DFT results

| formula | symmetry | theory | result |
|---|---|---|---|
| tetragonal La5Ru2In | I4/mcm | r2SCAN meta-GGA | modulus of the indium nuclear quadrupole coupling e²Qq/h 126 MHz; highest nuclear quadrupole resonance frequency of indium 21.0 MHz |
| orthorhombic K5NaO2Br2 | Amm2 | r2SCAN+rVV10 | electron density-of-states effective mass 0.39 m_e; effective density of states in the conduction band at 300 K 6e+18 cm^-3; E_CB2 − E_CB1 1.61 eV; effective mass of holes 2.2 m_e; hole density-of-states effective mass 6.4 m_e; effective density of states in the valence band at 300 K 4.1e+20 cm^-3 |